NaCrP2S7 [C2], biaxial ε∥ = +1.2%, (001) plane by PET-OMat-S (machine-learned potential) => E_strain 1.363 meV/atom, mean in-plane normal stress in the tension-positive convention 0.711 GPa
zinc-blende gallium mononitride [F-43m], biaxial ε∥ = -2.4%, (001) plane by DFT-PBEsol => E_strain 11.33 meV/atom, mean in-plane normal stress in the tension-positive convention -6.768 GPa
Mg2H2GeO5 [Imm2], [010], [001] shear strain component = +1.5% by DFT-PBEsol => E_strain 0.099 meV/atom, shear stress 0.165 GPa
3C-carborundum [F-43m], (110) plane strained biaxially by +2.25%, remaining dimensions unchanged by DFT (r2SCAN) => E_strain 18.80 meV/atom, mean in-plane normal stress in the tension-positive convention 12.48 GPa
ordered SnS1.5Se0.5 [P2_1/m], biaxial ε∥ = -0.75%, (001) plane by PBE+D3(BJ) => E_strain 1.185 meV/atom, mean in-plane normal stress in the tension-positive convention -1.064 GPa
AlGa2SbAs2 [P3m1], +2% biaxial strain in the (10-10) plane by hybrid DFT (HSE06) (remark: doubtful: it includes the strain energy of another functional's geometry) => E_strain 10.75 meV/atom
hexagonal lanthanum sesquioxide [P-3m1], (11-20) plane strained biaxially by -4.5%, remaining dimensions unchanged by MACE-MPA-0 (machine-learned potential) => E_strain 53.05 meV/atom, mean in-plane normal stress in the tension-positive convention -12.89 GPa
Cd3HgZn2Se6 [P3m1], +1.5% biaxial strain in the (0001) plane by PET-MAD-S 1.6+D3(BJ) (machine-learned potential) => E_strain 3.008 meV/atom, mean in-plane normal stress in the tension-positive convention 1.223 GPa
HfWO4 [Pc], [001], [010] shear strain component = +6.75% by PET-OMAD-S (machine-learned potential) => E_strain 14.16 meV/atom, shear stress 7.258 GPa
MnFeCo2Ni4 [Pmm2], +2.25% biaxial strain in the (001) plane, other dimensions held by DFT-PBEsol (remark: doubtful) => E_strain 13.26 meV/atom
NbSe2, sheet, -0.75% biaxial strain in its plane by MACE-MPA-0 (machine-learned potential) => E_strain 1.114 meV/atom, mean normal membrane stress (tension positive) -0.681 N/m
IrRh2Al3 [C2/m], biaxial ε∥ = -3.6%, (001) plane by PET-OMat-S (machine-learned potential) => E_strain 47.31 meV/atom, mean in-plane normal stress in the tension-positive convention -16.93 GPa
monoclinic Gd2O3 [C2/m], -2.4% biaxial strain in the (001) plane by rigid-ion Morse (force field) => E_strain 11.02 meV/atom, mean in-plane normal stress in the tension-positive convention -5.262 GPa
GaAl4As5 [Imm2], +0.5% uniaxial strain along [001] by DFT-PBE => E_strain 0.136 meV/atom, uniaxial stress (+ tensile, − compressive) 0.376 GPa
ordered Al0.5Ga0.5N [P4/mmm], -0.5% [110] uniaxial strain by PBE+D3(BJ) => E_strain 0.210 meV/atom, uniaxial stress (+ tensile, − compressive) -1.528 GPa
SiGe7 [P-43m], -1.5% biaxial strain in the (001) plane by Tersoff (force field) => E_strain 4.952 meV/atom, mean in-plane normal stress in the tension-positive convention -2.414 GPa
platinum disulphide [P-3m1], +3% [1-100] uniaxial strain by optB88-vdW => E_strain 8.283 meV/atom, uniaxial stress (+ tensile, − compressive) 4.821 GPa
Y2BiO2 [I4/mmm], -0.75% biaxial strain in the (001) plane by PET-OMAD-S (machine-learned potential) => E_strain 1.335 meV/atom, mean in-plane normal stress in the tension-positive convention -1.451 GPa
AgCu4 [C2/m], biaxial ε∥ = -1%, (100) plane by EAM (force field) => E_strain 1.507 meV/atom, mean in-plane normal stress in the tension-positive convention -1.886 GPa
zirconium chloride [P2/c], -4.5% [010] uniaxial strain by MACE-MPA-0+D3(BJ) (machine-learned potential) => E_strain 3.744 meV/atom, uniaxial stress (+ tensile, − compressive) -1.010 GPa
ordered Cd0.5Zn0.5O [P-4m2], biaxial ε∥ = +1%, (100) plane by DFT-PBE => E_strain 1.345 meV/atom, mean in-plane normal stress in the tension-positive convention 1.613 GPa
ordered Mg0.25Zn0.75S [P3m1], uniaxial [0001] strain of -3.6%, laterally clamped by PET-MAD-S 1.6 (machine-learned potential) => E_strain 11.12 meV/atom, uniaxial stress (+ tensile, − compressive) -4.902 GPa
SnSb2Te4 [I-4m2], -1% [001] uniaxial strain by DFT-PBEsol => E_strain 0.844 meV/atom, uniaxial stress (+ tensile, − compressive) -0.910 GPa
LuNi2B2C [I4/mmm], +1.5% biaxial strain in the (001) plane by CHGNet 0.3.0 (machine-learned potential) => E_strain 2.539 meV/atom, mean in-plane normal stress in the tension-positive convention 2.516 GPa
yttrium platinum bismuth [F-43m], (111) plane strained biaxially by -4.5%, remaining dimensions unchanged by DFT-PBEsol => E_strain 81.63 meV/atom, mean in-plane normal stress in the tension-positive convention -13.23 GPa
strontium orthoplumbate [Pbam], +1.5% [100] uniaxial strain by PET-OMat-S (machine-learned potential) => E_strain 1.534 meV/atom, uniaxial stress (+ tensile, − compressive) 1.979 GPa
indium mononitride, [11-20], [0001] shear strain component = +0.75% by DFT-PBEsol => E_strain 0.143 meV/atom, shear stress 0.348 GPa
Mg2CdCaSe4 [Cm], +1% biaxial strain in the (001) plane by DFT-PBEsol => E_strain 0.773 meV/atom, mean in-plane normal stress in the tension-positive convention 0.468 GPa
MgCdZn3O5 [R3m], biaxial ε∥ = +1.5%, (10-10) plane by DFT-PBE => E_strain 2.915 meV/atom, mean in-plane normal stress in the tension-positive convention 2.544 GPa
Hg3Zn3S5Se [P3m1], biaxial ε∥ = -2%, (0001) plane by DFT-PBEsol => E_strain 6.199 meV/atom, mean in-plane normal stress in the tension-positive convention -2.146 GPa
Li2H2SeO5 [P21], -2.4% uniaxial strain along [001] by MACE-MPA-0 (machine-learned potential) => E_strain 0.860 meV/atom, uniaxial stress (+ tensile, − compressive) -0.923 GPa
InGaAl2O6 [R3], biaxial ε∥ = +1%, (0001) plane by SevenNet-l3i5+D3(BJ) (machine-learned potential) => E_strain 2.780 meV/atom, mean in-plane normal stress in the tension-positive convention 4.438 GPa